Computed values

Crystal & Symmetry & System & Method & Result \\
\hline
RhNi6AgAl8 & Cmmm & - & PET-OMat-S (machine-learned potential) & volume 12.7 Å³/atom \\
Sc2VAsO8 & Amm2 & +2.25% isotropic strain within the (001) plane & GW (G0W0@PBEsol) & computed lowest direct bandgap 5.606 eV; median optical transition energy 10.01 eV \\